Simulation summary

* Cu4NbMg (F-43m): WC density of states within about 0.2 eV of the Fermi energy 0.821 states/eV per atom
* AlTaZr (Imma): r²SCAN+SOC density of states within about 0.2 eV of the Fermi energy 0.883 states/eV per atom
* cubic perovskite FeBaO3, +2.4% (111) biaxial strain: r²SCAN density of states within about 0.2 eV of the Fermi energy 0.131 states/eV per atom, largest local spin magnetic moment μ_spin 3.453 μB, E(ε) − E(0) 14.96 meV atom⁻¹, mean in-plane stress (negative in compression) 7.824 GPa
* VW2Ta3 (P4/mmm): r²SCAN density of states within about 0.2 eV of the Fermi energy 1.002 states/eV per atom
* MnP-type nickel monosilicide, +2.25% axial strain along [010] at fixed cross-section: SOGGA density of states within about 0.2 eV of the Fermi energy 0.249 states/eV per atom, E(ε) − E(0) 4.831 meV atom⁻¹, uniaxial stress (tension positive) 5.990 GPa
* Ag2B (P63/mmc): r²SCAN density of states within about 0.2 eV of the Fermi energy 0.345 states/eV per atom, isotropically averaged Drude plasma energy 7.118 eV, in-plane Drude plasma frequency 6.735 eV, Drude plasma energy ħω_p along the c axis 7.828 eV, orientation-averaged ρλ product 9.058 10⁻¹⁶ Ω m², in-plane ρλ product 9.214 10⁻¹⁶ Ω m²
* Pd3Mo (P63/mmc): HSE06 density of states within about 0.2 eV of the Fermi energy 0.631 states/eV per atom, polycrystalline shear modulus in the Voigt-Reuss-Hill approximation 84.31 GPa, Young's modulus E in the Hill approximation 225.3 GPa, stiffness matrix element C11 361.6 GPa, stiffness matrix element C12 197.6 GPa, stiffness matrix element C13 137.6 GPa
* RhB (P-6m2): MS2 density of states within about 0.2 eV of the Fermi energy 0.315 states/eV per atom, mean carrier speed at the Fermi energy 3.209 10⁵ m/s, isotropically averaged Drude plasma energy 3.262 eV, in-plane Drude plasma frequency 3.520 eV, orientation-averaged ρλ product 17.10 10⁻¹⁶ Ω m², in-plane ρλ product 14.88 10⁻¹⁶ Ω m²
* CuAgV2 (P4mm): HSE06 density of states within about 0.2 eV of the Fermi energy 0.606 states/eV per atom, mean carrier speed at the Fermi energy 3.936 10⁵ m/s
* dihafnium silicide (Hf2Si) (I4/mcm), +2.4% (001) biaxial strain: HSE06 (remark: doubtful) density of states within about 0.2 eV of the Fermi energy 0.319 states/eV per atom
* LaAg2Ca (Fm-3m): r²SCAN density of states within about 0.2 eV of the Fermi energy 0.740 states/eV per atom, mean carrier speed at the Fermi energy 4.577 10⁵ m/s, polycrystalline shear modulus in the Voigt-Reuss-Hill approximation 20.03 GPa, Young's modulus E in the Hill approximation 52.99 GPa, stiffness matrix element C11 72.06 GPa, stiffness matrix element C12 38.87 GPa
* CuBa2O4 (I4/mmm), in the unit cell of Ba2AgO4: WC density of states within about 0.2 eV of the Fermi energy 0.847 states/eV per atom
* hexagonal hafnium diboride, -3% [11-20] uniaxial strain: r²SCAN density of states within about 0.2 eV of the Fermi energy 0.088 states/eV per atom, E(ε) − E(0) 17.34 meV atom⁻¹, uniaxial stress (tension positive) -19.21 GPa
* Cr7V (I4/mmm): HSE06 density of states within about 0.2 eV of the Fermi energy 0.428 states/eV per atom
* Pd5Ge (R32): SCAN+rVV10 density of states within about 0.2 eV of the Fermi energy 0.696 states/eV per atom
* NiRh2Co (I-4m2): PBEsol density of states within about 0.2 eV of the Fermi energy 1.679 states/eV per atom, mean carrier speed at the Fermi energy 2.527 10⁵ m/s, spin polarization around the Fermi energy -8.38 %, polycrystalline shear modulus in the Voigt-Reuss-Hill approximation 123.2 GPa, Young's modulus E in the Hill approximation 315.8 GPa, stiffness matrix element C11 336.9 GPa
* V2TaSiC4 (P3m1), -1% (10-10) biaxial strain: r²SCAN+SOC density of states within about 0.2 eV of the Fermi energy 0.570 states/eV per atom, E(ε) − E(0) 2.819 meV atom⁻¹, mean in-plane stress (negative in compression) -3.925 GPa
* CoPdNi4 (P3m1), +1.2% uniaxial strain along [11-20]: LDA density of states within about 0.2 eV of the Fermi energy 1.511 states/eV per atom, spin polarization around the Fermi energy -73.96 %, largest local spin magnetic moment μ_spin 1.675 μB
* Mo2W3Ta (Cmm2): HISS density of states within about 0.2 eV of the Fermi energy 0.311 states/eV per atom
* RuRhAu2 (I-4m2): LDA (VWN) density of states within about 0.2 eV of the Fermi energy 1.504 states/eV per atom, mean carrier speed at the Fermi energy 2.167 10⁵ m/s
* CrCoN2 (P63mc), in the unit cell of CoMoN2: PBEsol density of states within about 0.2 eV of the Fermi energy 0.867 states/eV per atom, spin polarization around the Fermi energy -38.76 %, largest local spin magnetic moment μ_spin 0.885 μB
* PdYSi2 (R-3m): HSEsol density of states within about 0.2 eV of the Fermi energy 0.277 states/eV per atom, mean carrier speed at the Fermi energy 7.357 10⁵ m/s
* GaMg3 (Pm-3m): WC density of states within about 0.2 eV of the Fermi energy 0.387 states/eV per atom, mean carrier speed at the Fermi energy 10.51 10⁵ m/s
* ordered Ta0.5Nb1.5CN (P-6m2): LDA density of states within about 0.2 eV of the Fermi energy 0.415 states/eV per atom
* gray antimony (Sb), +1% (11-20) biaxial strain, out-of-plane dimension fixed: HSE06 (remark: doubtful: the k-mesh, or the interpolation on it, may be too coarse) density of states within about 0.2 eV of the Fermi energy 0.045 states/eV per atom
* eta-Ti3N2 (R-3m): HSE06 density of states within about 0.2 eV of the Fermi energy 0.258 states/eV per atom, polycrystalline shear modulus in the Voigt-Reuss-Hill approximation 161.5 GPa, Young's modulus E in the Hill approximation 395.0 GPa, stiffness matrix element C11 477.9 GPa, stiffness matrix element C12 100.1 GPa, stiffness matrix element C13 124.7 GPa
* AlCu (Pm-3m), +2.4% (001) biaxial strain, out-of-plane dimension fixed: LDA density of states within about 0.2 eV of the Fermi energy 0.332 states/eV per atom, mean carrier speed at the Fermi energy 9.027 10⁵ m/s, mean in-plane stress (negative in compression) 5.079 GPa
* ordered Ta0.5Nb0.5As0.5P0.5 (Pmm2), -3% (001) biaxial strain: SCAN density of states within about 0.2 eV of the Fermi energy 0.135 states/eV per atom
* MoTiC (Cm): r²SCAN density of states within about 0.2 eV of the Fermi energy 0.436 states/eV per atom
* ordered Sn0.25Si0.75 (Cmcm), -2.25% (100) biaxial strain: TASK density of states within about 0.2 eV of the Fermi energy 0.172 states/eV per atom
* ScGa2AlSb4 (C2/m): LDA density of states within about 0.2 eV of the Fermi energy 0.517 states/eV per atom
* Mo2Si3C5 (R3m): r²SCAN+D3(BJ)+SOC density of states within about 0.2 eV of the Fermi energy 0.306 states/eV per atom